{"formula": "a free-standing (010) film of 6 cation layers cut from polar orthorhombic (Pca21) ZrO2", "case": "polar axis c, with 2 × (O replaced by 2 F) on each face per 27 Å² cell", "xc": "one-shot HSE06 on r2SCAN+rVV10 orbitals and geometries", "remark": "not checked against measurements; it may have no barrier to the lower form; only metastable; the k-mesh can miss a band edge", "ionization energy of the surface with the higher vacuum level [eV]": 10.40, "ionisation energy on the lower-vacuum-level side [eV]": 8.59, "E_vac − E_CBM at the surface with the higher vacuum level [eV]": 4.86, "electron affinity of the surface with the lower vacuum level [eV]": 3.05, "computed E_gap (counting any surface states) [eV]": 5.54}
{"formula": "aqueous cleavage of the Si-N bond of Si(NH2)2(OH)-NHSiH3 (a cluster model of silicon nitride) by water (helped by acetic acid)", "case": "3 further explicit waters, etchant at 1 mol/L, associative path", "xc": "ωB97M-V/C-PCM//B3LYP-D4", "remark": "this method missed its lab check", "G_rel of the product complex (25 °C, reference: infinitely separated reactants) [kJ/mol]": -65.1}